Hg4 Mg1 S5 [R3m] by PET-MAD-S 1.6 (machine-learned potential) → E_f -0.5 eV per atom
Au1 Cu3 Hg4 [P4/mmm] by r2SCAN → E_f 0.2 eV per atom